Simulation summary

formula & space group & system & functional & remark & result \\
\hline
polar orthorhombic Hf$_{0.5}$Zr$_{0.5}$O$_2$ (space group 29) with cation-site Ba at 6.25% and compensating O vacancies on 3.12% of the O sublattice & - & (001) film at -2% biaxial strain, one quasi-random Hf15Zr15Ba2O62 cell, single domain, axis 1 the long one and 3 along the polarization as counted from fluorite & DFT-PBEsol & not checked against measurements & elastic constant C44 84 GPa; elastic constant C55 84 GPa; elastic constant C66 115 GPa \\
borophosphosilicate glass with three B and two P to 14 Si (modelled as Si28B6P4O75) & - & one Ne atom, at one cell's bottleneck, in a ring of 7 Si, 1 B, 3 P and 11 O atoms, centred 2.42 Å from the nearest atom of the undisturbed glass, closest contact Ne to O 2.53 Å & PBE0-D3(BJ) on r²SCAN+rVV10 geometries & not checked against measurements; the glass is a bond-switching model & barrier to permeation (highest point of the easiest path through the glass, relative to the free gas) 0.25 eV; barrier to diffusion (highest point of the easiest path through the glass, relative to the lowest site) 0.31 eV \\
gas-phase reaction cyclo[C(CH2CH3)CH2CH2CH2CH2CH] → cyclo[C(CH2CH3)CHCH2CH2CHCH] + H2 & - & - & rev-vdW-DF2//PBE0-D3(BJ) & the same calculation in ωB97M-V missed its lab check on main-group barriers & activation enthalpy at 298 K (one step) 216.9 kJ/mol \\
breakdown of CCCH$_2$CHO already adsorbed on tungsten (110) into CH$_2$CHO* and C2* & - & - & optB88-vdW//rev-vdW-DF2 & not checked against measurements & reaction energy (each species adsorbed separately) -0.37 eV \\
transition state of the gas-phase reaction Hf(CH3)2Cp2 + Si(OH)(NH2)3 → Hf(OSi(NH2)3)(CH3)Cp2 + CH4 & - & singlet path; second reactant: a molecular model of a silanol on nitride; surface modeled: silicon nitride & ωB97X-D3(BJ) & - & Hf-C distance (breaking bond) 2.55 Å; Hf-C Mayer bond order (breaking bond) 0.68; H-O distance (breaking bond) 1.10 Å; H-O Mayer bond order (breaking bond) 0.52; Hf-O distance (forming bond) 2.25 Å; Hf-O Mayer bond order (forming bond) 0.43 \\
CH$_2$C(C)C(C)CHO(ads) → CH$_2$C(C)C(C)CO(ads) + H(ads) on the Ru(0001) surface & - & - & harmonic transition-state theory on rev-vdW-DF2 & this method missed its lab check on barriers & log10 of the forward rate constant in s⁻¹ (200 °C) 6.9; log10 of the forward rate constant in s⁻¹ (300 °C) 8.1; log10 of the forward rate constant in s⁻¹ (400 °C) 9.0; log10 of the backward rate constant in s⁻¹ (300 °C, per site at unit coverages) 7.7 \\
bond-breaking step that turns adsorbed AlH(CH$_2$CHCH$_2$) into adsorbed Al(CH$_2$CHCH$_2$) plus hydrogen adatom on Al/Rh-terminated RhAl(110) & - & - & rev-vdW-DF2 & - & Al-H distance in the transition state (breaking bond) 2.54 Å; magnitude of the transition state's imaginary frequency (rigid slab) 260 cm-1; net Bader charge on the adsorbate in the transition state 0.85 e; zero-point correction to the forward barrier -0.04 eV \\
zinc-blende SiC & - & Fe replacing C & DD-RSH-CAM & - & distance from the Fe atom to its nearest neighbour, C (charge +3) 2.08 Å; displacement of the Fe atom from the lattice site (charge +3) 1.44 Å; distance from the Fe atom to its nearest neighbour, Si (charge +2) 2.19 Å; displacement of the Fe atom from the lattice site (charge +2) 1.01 Å; distance from the Fe atom to its nearest neighbour, Si (charge +1) 2.13 Å; displacement of the Fe atom from the lattice site (charge +1) 1.09 Å \\
hafnium-doped wurtzite AlN (6.25% of the cation sites) with 2.08% compensating cation vacancies & - & (0001) film at 0% biaxial strain, one quasi-random Al44Hf3N48 cell, single domain & DFT-r2SCAN & not checked against measurements & piezoelectric constant e33 1.65 C/m²; piezoelectric constant e31 -0.55 C/m²; piezoelectric constant e15 -0.31 C/m²; piezoelectric constant e31,f of a clamped film -1.09 C/m² \\
the aqueous cleavage of the Ge-H bond of GeH(GeH3)2-H (a cluster model of germanium) by water & - & 2 further explicit waters, in pure water, direct path with no adduct & LC-ωPBE-D3(BJ)/SMD//B3LYP-D4 & this method missed its lab check; ωB97M-V's barriers for Ge and SiGe are far above those from measured etch rates & Gibbs energy barrier at 25 °C (largest rise from the reactants or any minimum reached first) 217.1 kJ/mol; log10 of the Eyring rate per bond in s⁻¹ (25 °C, in pure water) -25.2 \\
aqueous C6H14NO3⁻ & - & singlet, protonated at alcohol O ×2; ligand, in any protonation state: triethanolamine & ωB97M-V/SMD//B3LYP-D4 with 12 explicit outer waters & - & mean total intrinsic atomic orbital charge on the outer waters -0.51 e \\
underdense amorphous InGaZnO$_4$ of density 5.24 g/cm³ & - & Ga atom (with a share of the trapped electrons; neighbours O at 1.90, 1.92 and 1.95 Å; nearest metal Zn at 2.55 Å; 1.58 Å from the defect) at an O vacancy (charge 0; the missing O was bonded to 1 Ga and 2 Zn; nearest metals Ga at 1.6 Å, Zn at 1.7 Å, Zn at 2.1 Å, Zn at 2.9 Å and Ga at 3.0 Å) & HSE06 ΔSCF on r²SCAN geometries & not checked against measurements; a learned potential made the glass; includes a lasting rearrangement of the glass & core-level Ga 2p binding-energy shift (relative to its element's mean in the defect-free film) -0.69 eV \\
H$_2$Se adsorption complex on clean Ir(111) & - & coverage 0.98 per nm², intact & RPBE & the same calculation in r2SCAN+rVV10 missed its lab check; at best metastable, as a reacted form is lower in r2SCAN+rVV10 & adsorption energy (negative if bound) -0.55 eV \\
the gas-phase reaction Si(iBu)(OMe)3 → SiH(OMe)3 + Me2C=CH2 & - & - & CCSD(T)//PBE0-D3(BJ) & not checked against measurements & reaction enthalpy at 298 K 114.9 kJ/mol \\
gas-phase reaction TiF3 → TiF2 + F & - & - & rev-vdW-DF2//PBE0-D3(BJ) & - & reaction enthalpy at 298 K 653.2 kJ/mol \\
alpha-Al$_2$O$_3$ & R-3c & P replacing Al, charge +2 & DFT-r2SCAN & such values missed their lab check, which had only other elements & initial-state Al 2p binding-energy shift from the perfect crystal (one atom 2.7 Å from the defect's centre) 0.99 eV; initial-state Al 2p binding-energy shift from the perfect crystal (mean over 3 atoms 2.8 Å from the defect's centre) 0.86 eV; initial-state Al 2p binding-energy shift from the perfect crystal (mean over 3 atoms 3.3 Å from the defect's centre) 0.88 eV; initial-state Al 2p binding-energy shift from the perfect crystal (one atom 3.6 Å from the defect's centre) 0.81 eV \\
Cu + Hf system (two neutral atoms in free space) & - & lowest electronic state found & scalar-relativistic r²SCAN & - & energy of the next electron configuration found above the lowest (1.6 Å apart) 0.07 eV; energy of the next electron configuration found above the lowest (1.8 Å apart) 0.01 eV; energy of the next electron configuration found above the lowest (2 Å apart) 0.04 eV; energy of the next electron configuration found above the lowest (2.2 Å apart) 0.09 eV \\
hydroxylated monoclinic HfO2(001), with 7.6 bridging OH per nm² & - & reaction O-H* + ZnEt2 → O-ZnEt* + C2H6 (first ligand exchange), 1.06 nm² cell & r²SCAN+rVV10 & - & length of the new Zn-O bond in the product 2.01 Å \\
bare TiN(100) slab & - & reaction thiophene → C4H3S* + H* (by C-H scission, with the H going to the surface's N), 1.16 nm² cell & r²SCAN+rVV10 & its electronic state is in doubt & length of the new H-N bond in the product 1.03 Å \\
gas-phase dissociation Me2SO2⁺ → CH3SO2CH2⁺ (rearranged) + H & - & parent molecule: dimethyl sulfone & ωB97M-V//ωB97X-D3(BJ) & not checked against measurements & dissociation energy at 0 K 1.44 eV \\
H2O⁺ + Mo(CO)5 + 2e⁻ fragmentation channel of gas-phase Mo(CO)5(OH2) under electron impact & - & - & r²SCAN-D4//ωB97X-D3(BJ) & not checked against measurements & thermochemical threshold energy at 0 K 13.18 eV \\
gas-phase ion-pair process e⁻ + TaCl$_4$(OH) → TaCl$_4$⁺ + OH⁻ + e⁻ & - & - & r²SCAN-D4//ωB97X-D3(BJ) & not checked against measurements & thermochemical threshold energy at 0 K 9.82 eV \\
gaseous WOF2 & - & - & ωB97M-V//PBE0-D3(BJ) & - & energy of the triplet relative to the singlet 24.2 kJ/mol \\
α-quartz SiO2 & P3221 & C on Si's site next to a vacancy of O, charge -1, spin 1/2, about C1 symmetry, nucleus: Si with 5 O at 1.64 to 1.88 Å, 2.79 Å from the atom with the most spin & DFT-HSE06 & the isotropic part lacks core polarization & isotropic ²⁹Si hyperfine coupling a -76.7 MHz; axial ²⁹Si hyperfine coupling b (A∥ = a + 2b) -3.93 MHz \\
amorphous SiO$_2$ network averaging 1/6 OH group per Si atom (model stoichiometry Si$_{36}$O$_{75}$H$_6$) & - & reaction Si-OH + HF → Si-F + H2O of one molecule with one Si-OH bond, at one 1.62 Å bond picked for a low transition state, with the attacked Si bonded to 4 O, and the leaving O to 1 H and 1 Si at an angle of 122° to the bond & r²SCAN on r²SCAN+rVV10 geometries & barely checked against measurements; the glass is a bond-switching model; probably about 0.2 eV too low, to judge by coupled cluster on molecules; the highest of 2 saddles & activation barrier (from the molecule's lowest state beside the bond) 0.92 eV \\
oxygen atom at a regular site near the amorphous SiO$_2$/amorphous InGaZnO$_4$ interface & - & 5.6 Å into the amorphous SiO2 from interface 2, total charge +1, reaction: among the atoms of O-H, a step that breaks O-H and forms O-H & DFT-HSE06 & one path at one site in one model; not checked against measurements & reaction energy (final less initial state) 0.47 eV \\
the gas-phase protolysis Rh(cod)Cp + HCOOH → Rh(HCOO)(cod) + CpH & - & cod: 1,5-cyclooctadiene & PBE0-D3(BJ)//ωB97X-D3(BJ) & the same calculation in ωB97M-V missed its lab check on transition metals' reaction enthalpies & reaction enthalpy at 298 K 73.9 kJ/mol \\
gas-phase abstraction TiCpCl3 + CH3 → TiCpCl2 + CH3Cl & - & - & PBE0-D3(BJ)//ωB97X-D3(BJ) & the same calculation in ωB97M-V missed its lab check on transition metals' reaction enthalpies & reaction enthalpy at 298 K -9.0 kJ/mol \\
bare WC(0001), ending in W & - & MoCl5 adsorbed, 0.88 nm² cell & r²SCAN+rVV10 & a lower, reacted state exists; the adsorbed molecule has a nearly broken bond & shortest distance from the molecule's Cl to the surface's W 2.47 Å; elongation of the molecule's most stretched Mo-Cl bond on adsorption 27 %; net Bader charge of the adsorbed molecule -1.83 e \\
otherwise clean silicon(001)-2×1, strained by −3.0% in-plane & - & reaction SiH2Cl* → SiH2* + Cl* (decomposition of an adsorbed fragment; the group's Cl moves to a surface Si atom that is three or more bonds from its site, and its Si atom bonds to a surface Si atom that is two bonds from its site) at the two atoms of one dimer (Si-SiH2Cl and Si-Cl), 2.22 nm² cell & RPBE//r²SCAN+rVV10 & not checked against measurements & reaction energy (to the product, at the best site found) -0.70 eV \\
gas-phase oxidative addition Rh(MeCp) + H2O → RhH(MeCp)(OH) & - & - & ωB97X-D3(BJ) & - & Hirshfeld charge on the Rh in the first reactant 0.23 e; O-H distance (reacting bond in the second reactant) 0.96 Å; O-H Mayer bond order (reacting bond in the second reactant) 1.00; Hirshfeld charge on the O in the second reactant -0.33 e \\
wurtzite GaN & - & Tc replacing Ga, in its lowest form at each charge & DFT-HSE06 & not checked against measurements & lowest principal value of the elastic dipole (positive if it expands the crystal) (charge +1, Fermi level at the valence band top) 0.8 eV; middle principal value of the elastic dipole (positive if it expands the crystal) (charge +1, Fermi level at the valence band top) 5.3 eV; highest principal value of the elastic dipole (positive if it expands the crystal) (charge +1, Fermi level at the valence band top) 6.7 eV \\